Simulation summary

Pr2Zn17 [P63/mmc, #194] by r²SCAN → states at the Fermi level per eV per atom of its element (Pr 5d) 0.73, states at the Fermi level per eV per atom of its element (Zn 3d) 0.006
Mg6ZnGa2 [Immm, #71] by r²SCAN → states at the Fermi level per eV per atom of its element (Zn 3d) 0.002, states at the Fermi level per eV per atom of its element (Ga 4s) 0.043, states at the Fermi level per eV per atom of its element (Ga 4p) 0.91
LaNi4ZnGa2 [R-3m, #166] by r²SCAN → states at the Fermi level per eV per atom of its element (La 5d) 0.65, states at the Fermi level per eV per atom of its element (La 4f) 0.080, states at the Fermi level per eV per atom of its element (Ni 3d) 0.47, states at the Fermi level per eV per atom of its element (Zn 3d) 0.012, states at the Fermi level per eV per atom of its element (Ga 4s) 0.053, states at the Fermi level per eV per atom of its element (Ga 4p) 0.37
Cr5Rh6Pd [Immm, #71] by r²SCAN → states at the Fermi level per eV per atom of its element (Cr 3d) 0.69, states at the Fermi level per eV per atom of its element (Rh 4d) 0.66, states at the Fermi level per eV per atom of its element (Pd 4d) 0.40
SrMg2PtSn [I4mm, #107] by r²SCAN → states at the Fermi level per eV per atom of its element (Sr 4d) 0.63, states at the Fermi level per eV per atom of its element (Pt 5d) 0.23, states at the Fermi level per eV per atom of its element (Sn 5s) 0.034, states at the Fermi level per eV per atom of its element (Sn 5p) 0.98
La8Ir3AsTe4 [R-3m] by r2SCAN+rVV10 → states at the Fermi level per eV per atom of its element (Te 5p) 0.11
Sr4AlSn3 [Pmm2, #25] by r²SCAN → states at the Fermi level per eV per atom of its element (Sr 4d) 0.27, states at the Fermi level per eV per atom of its element (Al 3p) 0.47, states at the Fermi level per eV per atom of its element (Sn 5s) 0.011, states at the Fermi level per eV per atom of its element (Sn 5p) 0.16
Ca4SiSb [P4/mmm, #123] by r²SCAN → states at the Fermi level per eV per atom of its element (Ca 3d) 0.54, states at the Fermi level per eV per atom of its element (Si 3p) 0.072, states at the Fermi level per eV per atom of its element (Sb 5s) 0.006, states at the Fermi level per eV per atom of its element (Sb 5p) 0.021